Computed values

At the r2SCAN on HSE06 geometries level, the Vac_N–Hf_Al complex in wurtzite AlN (P6₃mc) (charge -1, spin 1/2, about C1 symmetry, nucleus: Al with 4 N at 1.87 to 1.90 Å, 5.3 Å from the atom with the most spin) shows a quadrupole coupling eQVzz/h of ²⁷Al of -2.36 MHz and a net spin on the atom (in its Voronoi cell) of 0.010 electrons.